{"compound": "triclinic IrTe2", "space_group": "P-1", "method": "optB88-vdW", "electronic DOS in a window of about ±0.4 eV centered on the Fermi energy [states/eV per atom]": 0.443}
{"compound": "Mn2Ti3", "space_group": "P4/mmm", "system": "substitutional Cd impurity at the Mn site (Cd_Mn) (site 1 of 2), site fraction 1/16", "method": "DFT-PBEsol", "electronic DOS in a window of about ±0.4 eV centered on the Fermi energy [states/eV per atom]": 1.184, "spin polarization near the Fermi level [%]": -14.46, "net spin magnetic moment per cell [μ_B]": 3.591, "largest local magnetic moment (spin contribution) [μ_B]": 0.666}